DFT results

CsF6HgY [#149] by PBEsol -> lowest zone-center optical phonon frequency (negative if imaginary) 50.61 cm⁻¹, mean high-frequency relative permittivity 2.207, static refractive index n(0) averaged over directions 1.486, refractive index difference n_e − n_o -0.085
AgNi [#166] by EAM (force field) -> lowest zone-center optical phonon frequency (negative if imaginary) 58.39 cm⁻¹
Mg2PbSnS4 [Pmm2] by MACE-MPA-0 (machine-learned potential) -> lowest zone-center optical phonon frequency (negative if imaginary) -71.29 cm⁻¹
LuNbO4 [P2/c] by r²SCAN -> lowest zone-center optical phonon frequency (negative if imaginary) 111.6 cm⁻¹, lattice thermal conductivity (κ_xx + κ_yy + κ_zz)/3 at 300 K 5.733 W/(m K), direction-averaged lattice contribution to the thermal conductivity at 300 K with every element isotopically pure 5.735 W/(m K)
O4SrY [#8] by PBEsol (remark: doubtful: a missing or small moment may come from starting with too little spin, or none) -> lowest zone-center optical phonon frequency (negative if imaginary) 107.1 cm⁻¹
CaScNi2As2 [P-3m1] by PET-OMat-S (machine-learned potential) -> lowest zone-center optical phonon frequency (negative if imaginary) -39.80 cm⁻¹
TiTaGaC [P-3m1], on the lattice of HfTaGaC by r²SCAN -> lowest zone-center optical phonon frequency (negative if imaginary) 67.20 cm⁻¹
AuNb5 [#123] by HSE06 -> lowest zone-center optical phonon frequency (negative if imaginary) 54.69 cm⁻¹
KNa2P [Pmmn], +1.5% biaxial strain in the (001) plane, other dimensions held by WC -> lowest zone-center optical phonon frequency (negative if imaginary) 29.89 cm⁻¹
Mo2H [I41/amd] by PET-MAD-S 1.6 (machine-learned potential) -> lowest zone-center optical phonon frequency (negative if imaginary) 82.84 cm⁻¹
CaF6S [#5] by PBEsol -> lowest zone-center optical phonon frequency (negative if imaginary) 44.29 cm⁻¹, mean high-frequency relative permittivity 2.277, static refractive index n(0) averaged over directions 1.509
GeMoSi [#153], under 6 GPa by PBEsol -> lowest zone-center optical phonon frequency (negative if imaginary) 153.4 cm⁻¹
SiC [Imm2], -0.8% biaxial strain in the (100) plane by PBEsol -> lowest zone-center optical phonon frequency (negative if imaginary) 238.3 cm⁻¹, lattice thermal conductivity (κ_xx + κ_yy + κ_zz)/3 at 300 K 214.2 W/(m K), direction-averaged lattice contribution to the thermal conductivity at 300 K with every element isotopically pure 232.0 W/(m K); vs experiment: SiC (6H, P63mc): thermal conductivity = 4.9 W/(cm K) (293 K, doping 1e17 cm-3)
InGaS2 [P21/m] by PBEsol -> lowest zone-center optical phonon frequency (negative if imaginary) 36.21 cm⁻¹
AuInSe2 [#166] by PET-OMat-S (machine-learned potential) -> lowest zone-center optical phonon frequency (negative if imaginary) 50.91 cm⁻¹
GeSi3Sn2 [#119] by LDA -> lowest zone-center optical phonon frequency (negative if imaginary) 63.67 cm⁻¹
MoSi2-type Ti2Pd [I4/mmm] by PET-OMat-S (machine-learned potential) -> lowest zone-center optical phonon frequency (negative if imaginary) 149.7 cm⁻¹
K2PtTe2 [#71] by PBEsol -> lowest zone-center optical phonon frequency (negative if imaginary) 46.65 cm⁻¹, mean high-frequency relative permittivity 7.441, static refractive index n(0) averaged over directions 2.728
AlCl7Se [#1], under 6 GPa by MACE-MPA-0+D3(BJ) (machine-learned potential) -> lowest zone-center optical phonon frequency (negative if imaginary) 67.50 cm⁻¹
CTa2Zr [#65], under biaxial strain of -1% in the (001) plane by HISS -> lowest zone-center optical phonon frequency (negative if imaginary) 126.4 cm⁻¹
ZrTaPd10 [C2/m] by r²SCAN -> lowest zone-center optical phonon frequency (negative if imaginary) 74.40 cm⁻¹
Cu3AsS4 [P-43m], +2.4% biaxial strain in the (001) plane by r²SCAN (remark: doubtful) -> lowest zone-center optical phonon frequency (negative if imaginary) 78.81 cm⁻¹
BiLaO2Se [#11], ε_[001] = +1.5%, uniaxial by PBEsol -> lowest zone-center optical phonon frequency (negative if imaginary) 64.39 cm⁻¹, mean high-frequency relative permittivity 7.432, static refractive index n(0) averaged over directions 2.726
C4HfMo3 [#65] by PET-OMat-S (machine-learned potential) -> lowest zone-center optical phonon frequency (negative if imaginary) -187.3 cm⁻¹
Al4GaP3Se3 [#25] by r²SCAN -> lowest zone-center optical phonon frequency (negative if imaginary) 55.40 cm⁻¹, mean high-frequency relative permittivity 6.688, static refractive index n(0) averaged over directions 2.586
Ba3Lu2O7 [I4/mmm], at 6 GPa by PET-MAD-S 1.6 (machine-learned potential) -> lowest zone-center optical phonon frequency (negative if imaginary) 59.93 cm⁻¹
MgHg4Se4Te [I-4m2] by PET-OMat-S (machine-learned potential) -> lowest zone-center optical phonon frequency (negative if imaginary) 19.15 cm⁻¹
Na2SrGeCl6 [R3] by r²SCAN -> lowest zone-center optical phonon frequency (negative if imaginary) 72.42 cm⁻¹, mean high-frequency relative permittivity 3.010, static refractive index n(0) averaged over directions 1.735, refractive index difference n_e − n_o -0.003
AgAuCaGe2 [#119] by r²SCAN -> lowest zone-center optical phonon frequency (negative if imaginary) 47.30 cm⁻¹
AsAuSr [#187], lattice parameters set to SrAuP values by SevenNet-l3i5 (machine-learned potential) -> lowest zone-center optical phonon frequency (negative if imaginary) 25.09 cm⁻¹
InLa7 [#225], +4.5% uniaxial deformation along [110], cell otherwise fixed by HSE06 -> lowest zone-center optical phonon frequency (negative if imaginary) -38.74 cm⁻¹
ReB2 [R-3m], +1.6% biaxial strain in the (10-10) plane by HSE06 -> lowest zone-center optical phonon frequency (negative if imaginary) 67.64 cm⁻¹